Simulation summary

| formula | space group | system | method | calculated band gap [eV] |
|---|---|---|---|---|
| orthorhombic Fe3Hf2Ru3Sn3Ti | Imm2, orthorhombic | at the lattice parameters of Hf2TiRu3Fe3Ge3 | HSE06 | 1.18 |